DFT results

ZrCuSb [F$\bar{4}$3m], (3 1 1) slab by r²SCAN (remark: perhaps lowered by a distortion) -> specific surface energy 0.54 J/m^2
GeNb$_2$Te$_4$ [C2/m] by r2SCAN+rVV10 -> bulk elastic modulus 63 GPa
K$_2$MgHfS$_4$ [I$\bar{4}$2m] by r2SCAN+rVV10 -> atomic volume 24.5 Å3/atom
W3Ge [P4/nmm] by r²SCAN -> enthalpy of formation 0.06 eV/atom